{"compound": "FeSbSe", "space_group": "P21/c", "method": "r2SCAN meta-GGA", "root-mean-square displacement of iron atoms along a at 298 K [angstrom]": 0.057, "rms displacement u_rms of Fe along [010] at T = 298 K [angstrom]": 0.057, "u_rms of Fe along c at 298 K [angstrom]": 0.057, "root-mean-square displacement of antimony atoms along a at 298 K [angstrom]": 0.064, "rms displacement u_rms of Sb along [010] at T = 298 K [angstrom]": 0.062, "u_rms of Sb along c at 298 K [angstrom]": 0.064}
{"compound": "Li2CdSiO4", "space_group": "Pnma", "method": "r2SCAN meta-GGA", "root-mean-square displacement of silicon atoms along a at 298 K [angstrom]": 0.074, "rms displacement u_rms of Si along [010] at T = 298 K [angstrom]": 0.066, "u_rms of Si along c at 298 K [angstrom]": 0.070, "root-mean-square displacement of oxygen atoms along a at 298 K [angstrom]": 0.092, "rms displacement u_rms of O along [010] at T = 298 K [angstrom]": 0.085, "u_rms of O along c at 298 K [angstrom]": 0.089}